Mg2CaAs2 in P-3m1, no. 164; r2SCAN meta-GGA; electrons per atom (filled shells, As 4s) 1.8; band centre from the valence band top (filled shells, As 4s) -10.11 eV; electrons per atom (filled shells, As 4p) 5.0; band centre from the valence band top (filled shells, As 4p) -1.95 eV
Ca2Pt4GaSi3 in P-4m2; r2SCAN meta-GGA; electrons per atom (filled shells, Si 3p) 3.0; band centre from the Fermi level (filled shells, Si 3p) -4.06 eV
RbGdP4O12 in P21/c; r2SCAN meta-GGA; electrons per atom (filled shells, P 3p) 1.1; band centre from the valence band top (filled shells, P 3p) -5.40 eV; electrons per atom (filled shells, O 2p) 5.0; band centre from the valence band top (filled shells, O 2p) -2.63 eV
C13H15N3O2S in P-1, no. 2; r2SCAN+rVV10; electrons per atom (filled shells, N 2p) 3.7; band centre from the valence band top (filled shells, N 2p) -3.94 eV; electrons per atom (filled shells, S 3p) 1.5; band centre from the valence band top (filled shells, S 3p) -7.57 eV
RhNiK2F6 in I4/mmm, no. 139; r2SCAN+U; electrons per atom (filled shells, F 2p) 5.7; band centre from the valence band top (filled shells, F 2p) -5.06 eV
NiMn3Mo2 in P6_3/mmc, no. 194; r2SCAN meta-GGA; electrons per atom (filled shells, Mo 4d) 5.4; band centre from the Fermi level (filled shells, Mo 4d) -2.30 eV; electrons per atom (filled shells, Mn 3d) 5.7; band centre from the Fermi level (filled shells, Mn 3d) -3.01 eV; electrons per atom (filled shells, Ni 3d) 8.8; band centre from the Fermi level (filled shells, Ni 3d) -2.44 eV
Sc4Ag3AcO12 in Im-3, no. 204; r2SCAN meta-GGA; electrons per atom (filled shells, Ag 4d) 9.1; band centre from the valence band top (filled shells, Ag 4d) -3.64 eV; electrons per atom (filled shells, Sc 3d) 1.2; band centre from the valence band top (filled shells, Sc 3d) -2.45 eV; electrons per atom (filled shells, Ac 6d) 1.1; band centre from the valence band top (filled shells, Ac 6d) -2.32 eV
CuPO4 in I-4; r2SCAN meta-GGA; electrons per atom (filled shells, Cu 3d) 9.0; band centre from the valence band top (filled shells, Cu 3d) -2.86 eV; electrons per atom (filled shells, P 3p) 1.0; band centre from the valence band top (filled shells, P 3p) -5.40 eV; electrons per atom (filled shells, O 2p) 5.0; band centre from the valence band top (filled shells, O 2p) -3.27 eV